Simulation summary

HSE06 (partly with r2SCAN force constants) + T-matrix and Boltzmann transport gives Ti at the Hf position (TiHf) in monoclinic hafnium oxide (P21/c) (neutral defects at 1e20 cm⁻³) (remark: the same calculation in r2SCAN missed its lab check; the host's anharmonic force constants fit less well than usual) an average inverse relaxation time for phonon-defect scattering at 1.5 THz of 1.3 ns⁻¹, an average inverse relaxation time for phonon-defect scattering at 2 THz of 3.9 ns⁻¹, an average inverse relaxation time for phonon-defect scattering at 3 THz of 16 ns⁻¹, an average inverse relaxation time for phonon-defect scattering at 4 THz of 32 ns⁻¹, an average inverse relaxation time for phonon-defect scattering at 6 THz of 51 ns⁻¹ and an average inverse relaxation time for phonon-defect scattering at 8 THz of 86 ns⁻¹.